DFT results

CdO4Zn3 (space group I-42m, No. 121)
functional: GGA-PBEsol
bulk elastic modulus: 134 GPa

vacancy-ordered double perovskite Rb2TiCl6 (space group Fm-3m)
functional: HSE06 hybrid DFT
bulk elastic modulus: 11 GPa

FrNa2S4Sb (space group I-42m, No. 121)
functional: PET-MAD-S 1.6 (machine-learned potential)
bulk elastic modulus: 23 GPa

Ga2MgSrZn (space group I-4m2, No. 119)
functional: GGA-PBEsol
bulk elastic modulus: 51 GPa

Cd3Hg2Se2S3 (space group Imm2)
functional: Stillinger-Weber (force field)
bulk elastic modulus: 60 GPa

ClTaTe4 (space group C2/c, No. 15)
functional: PET-OMAD-S+D3(BJ) (machine-learned potential)
bulk elastic modulus: 39 GPa

CrIr2 (space group P-62m)
functional: PET-OMat-S (machine-learned potential)
bulk elastic modulus: 321 GPa

Hf2W2C3Si (space group P63/mmc)
functional: GGA-PBEsol
bulk elastic modulus: 248 GPa